First-principles data

We ran vdW-DF3-opt1 on gamma-molybdenum monocarbide (P-6m2) and found that its mean density of states in a window of roughly ±0.4 eV centred on E_F is 0.236 states/eV per atom. We ran HSE12s on a H_{i}^{0} center in ScInTe2 (R3m) (28-atom cell) and found that its mean density of states in a window of roughly ±0.4 eV centred on E_F is 0.090 states/eV per atom. We ran optB88-vdW on a H_{i}^{0} center in BaIrGa2 (P63/mmc) (32-atom cell) and found that its mean density of states in a window of roughly ±0.4 eV centred on E_F is 0.658 states/eV per atom. We ran PBEsol on an In_{Sn} center in NiSnSb (R-3m) (25% In) and found that its mean density of states in a window of roughly ±0.4 eV centred on E_F is 0.476 states/eV per atom. We ran HSEsol on LaHf2Pd9 (P4/mmm) and found that its mean density of states in a window of roughly ±0.4 eV centred on E_F is 0.103 states/eV per atom. When a V_{Pd}^{0} center (next to 4 Ga, 2 Mg and 6 Pd) in MgPd5Ga2 (I4/mmm) (32-atom cell) is calculated with r2SCAN+SOC, the mean density of states in a window of roughly ±0.4 eV centred on E_F is 0.275 states/eV per atom. We ran r2SCAN+rVV10 on a Co_{Fe} center (next to 8 Fe) in triiron aluminide (Fe3Al) (Fm-3m) (1 in 24) and found that its mean density of states in a window of roughly ±0.4 eV centred on E_F is 0.753 states/eV per atom, its spin polarization near the Fermi level is -54.47 %, its net spin magnetisation per cell is 58.89 μB and its maximum spin magnetic moment on a single atom is 2.703 μB. When Pt3Cu2Al3 (P4mm) is calculated with BEEF-vdW, the mean density of states in a window of roughly ±0.4 eV centred on E_F is 0.364 states/eV per atom. We ran v2-sregTM on Y2ZrPd9 (P4/mmm) and found that its mean density of states in a window of roughly ±0.4 eV centred on E_F is 0.390 states/eV per atom. When ordered TiTa0.5Nb1.5 (P-1) is calculated with r2SCAN+D3(BJ)-ATM, the mean density of states in a window of roughly ±0.4 eV centred on E_F is 1.381 states/eV per atom. When a Co_{Ta}^{0} center in TaCo7 (Fm-3m) (32-atom cell) is calculated with r2SCAN+rVV10, the mean density of states in a window of roughly ±0.4 eV centred on E_F is 0.758 states/eV per atom, the spin polarization near the Fermi level is -65.26 %, the net spin magnetisation per cell is 44.6 μB and the maximum spin magnetic moment on a single atom is 2.085 μB. We ran r2SCAN on Bi substituting for Sb (site 1 of 2) in Sr8Sb5Te (I-4) (1 in 10) and found that its mean density of states in a window of roughly ±0.4 eV centred on E_F is 0.547 states/eV per atom. We ran WC on Pb substituting for In in ZrZnInAl (Pmmm) (1 in 8) and found that its mean density of states in a window of roughly ±0.4 eV centred on E_F is 0.294 states/eV per atom. We ran optPBE-vdW on Ta2AuAl (Immm) and found that its mean density of states in a window of roughly ±0.4 eV centred on E_F is 0.600 states/eV per atom. We ran r2SCAN on a B_{i}^{0} center in Pt5Sn (C2/m) (36-atom cell) and found that its mean density of states in a window of roughly ±0.4 eV centred on E_F is 0.657 states/eV per atom. When a V_{Ba}^{0} center in BaSr2Ca4 (P3m1) (28-atom cell) is calculated with HSE06, the mean density of states in a window of roughly ±0.4 eV centred on E_F is 1.044 states/eV per atom. When Pd3Te (I-4) is calculated with PBEsol, the mean density of states in a window of roughly ±0.4 eV centred on E_F is 0.433 states/eV per atom, the isotropic shear modulus μ (Hill approximation) is 10.00 GPa, the polycrystalline Young's modulus (Hill) is 29.36 GPa, the elastic modulus C11 is 166.8 GPa, the elastic modulus C12 is 143.9 GPa and the elastic modulus C13 is 142.3 GPa. We ran r2SCAN on a neutral Zr vacancy in ZrIr2In (P4/mmm) (32-atom cell) and found that its mean density of states in a window of roughly ±0.4 eV centred on E_F is 0.334 states/eV per atom. We ran PBEsol on a V_{Ru}^{0} center (6-fold site) in Hf4Ru7Si6 (Im-3m) (34-atom cell) and found that its mean density of states in a window of roughly ±0.4 eV centred on E_F is 0.699 states/eV per atom. When a Cd_{Pd} center in PdAu7 (Fm-3m) (1 in 4) is calculated with HSE06, the mean density of states in a window of roughly ±0.4 eV centred on E_F is 0.233 states/eV per atom. We ran r2SCAN+SOC on LaY3Sn4 (Cm) and found that its mean density of states in a window of roughly ±0.4 eV centred on E_F is 0.569 states/eV per atom and its formation energy referenced to the Cmcm phases of LaSn and YSn is 20.24 meV atom⁻¹. We ran MS-B86bl on a Hf_{Zr} center (next to 1 N) in Zr2Nb2CN (P4mm) (25% Hf) and found that its mean density of states in a window of roughly ±0.4 eV centred on E_F is 0.632 states/eV per atom. We ran PBEsol on a N_{C} center (site 1 of 4) in ordered Ta0.625Nb0.375C (R-3m) (12.5% N) and found that its mean density of states in a window of roughly ±0.4 eV centred on E_F is 0.337 states/eV per atom. We ran HSE06 on Ga substituting for B (next to 1 C) in B6C (R-3m) (1 in 48) and found that its mean density of states in a window of roughly ±0.4 eV centred on E_F is 0.085 states/eV per atom.